Calculated properties

When a Cl atom (in Cl4Si2; bonded to Si; one of 4 alike) of reacted Si2Cl6 (split into Cl4Si2 (on O) and 2 × Cl (on Hf)) on clean monoclinic HfO2(001) surface (coverage 0.95 per nm²) is calculated with r²SCAN ΔSCF on r²SCAN+rVV10 geometries (remark: not checked against measurements; the surface is metastable, as it has a lower form; other products may be lower), the chemical shift ΔEb of the chlorine 2p3/2 binding energy relative to chlorine bonded to silicon in Si2Cl6 vapour is -1.87 eV, the initial-state contribution to the chlorine 2p3/2 chemical shift from chlorine bonded to silicon in Si2Cl6 vapour is -1.03 eV and the screening contribution to the Cl 2p3/2 binding energy shift with respect to Cl bound to Si in gaseous Si2Cl6 is -0.84 eV.